Calculated properties

Q: What does r2SCAN+rVV10 give for CdCN2 (space group #166)?
A: The calculated direct band gap is 2.75 eV.

Q: What does r2SCAN+rVV10 give for Mg2PbAs2 (space group #164)?
A: The calculated direct band gap is 0.80 eV.

Q: What does DFT-r2SCAN give for CaNiSiN (space group #129)?
A: The ρph(300 K) along the best-conducting direction (r2SCAN) is 21.81 μΩ cm.

Q: What does phonons alone in r2SCAN, at 300 K give for MgAgGe (space group #129)?
A: The r2SCAN electron mean free path at 300 K is 11.4 nm.

Q: What does r2SCAN+rVV10 give for HgScCl4 (space group P-1)?
A: The magnetization M is 0.00 μ_B/atom.

Task: estimate the DFT-r2SCAN result for Mg6Hg3Ga2 (space group Ibam).
Answer: density 6.47 g/cm^3, energy relative to competing phases 54 meV atom⁻¹, E_coh per atom 1.73 eV/atom and Fermi-level density of states 0.32 per eV per atom

Q: What does r2SCAN+rVV10 give for NH4SnCl3 (space group #62)?
A: The magnetization M is 0.00 μ_B/atom.

Q: What does DFT-r2SCAN give for YTcGeSi (space group #63)?
A: The calculated electronic band gap is 0.00 eV.

Task: estimate the DFT-HSE06 result for GaO (space group #58).
Answer: calculated electronic band gap 2.89 eV

Task: estimate the r2SCAN+rVV10 result for RbSbO2 (space group C2/c).
Answer: density 4.90 g/cm^3, energy relative to competing phases -41 meV atom⁻¹ and E_coh per atom 3.98 eV/atom

Q: What does DFT-PBEsol give for Hf2CS MAX phase?
A: The ρel-ph (T = 300 K, lowest-resistivity direction) is 10.43 μΩ cm, the resistivity anisotropy ρ_max/ρ_min is 1.74 and the 300 K nanowire resistivity for a square cross section 8 nm on a side is 35.1 μΩ cm.

Q: What does r2SCAN+rVV10 give for CaIn4I2Br4 (space group P4/mnc)?
A: The calculated direct band gap is 1.45 eV.